First-principles data

Crystal & Space group & System & Functional & Remark & Result \\
\hline
trigonal Ti2Ni3Si4 & P-3m1 & - & MVS & - & DOS within ~0.2 eV of EF 0.379 states/eV per atom \\
monoclinic Co2AgCu2Al5 & Cm & neutral Cu_{i}, 30-atom cell, from the pure elements & r2SCAN+SOC & doubtful: it includes the strain energy of another functional's geometry & defect formation enthalpy ΔHf -0.1 eV \\
triclinic MgCd3AsSe2I & P1 & - & r2SCAN & - & mh* (harmonic average over directions) 0.578 m_e; energy of mixing ΔE_mix (reference states: Cd4AsSe2I and Mg4AsSe2I, both in space group I-4) -4.849 meV/atom \\
rhombohedral Mg3Al2Se6 & R3 & Cu_{Mg}, 1 in 9 & HSE06 & - & calculated largest Eg near the Fermi energy 1.882 eV; calculated energy gap between occupied and unoccupied states 1.231 eV; net magnetic moment of the simulation cell (spin only) 1 Bohr magnetons; maximum site-projected spin moment 0.320 Bohr magnetons \\